DFT results

LDA on r2SCAN+rVV10 geometries run on 180° domain wall of (100) orientation in ZrO2 in its polar orthorhombic Pca2_1 structure, with the tetragonal pattern reversed and the polar layers in register, at -1% biaxial strain across the polar axis (remark: not checked against measurements) finished: wall energy = 191.4 mJ/m², collective domain-wall motion barrier (one step, O crossing the cation plane) = 41.3 mJ/m²